Simulation summary

Crystal & Symmetry & System & Theory & Remark & Surface energy [J/m²] \\
\hline
GeTc$_{2}$O$_{6}$ & P4$_{2}$/mnm & (001) surface plane & r2SCAN & may be polar & 2.21 \\